DFT results

Calculations on PdSnF6 (R-3m) with vdW-DF-C09 yield an electron effective mass m* of 0.50 m_0.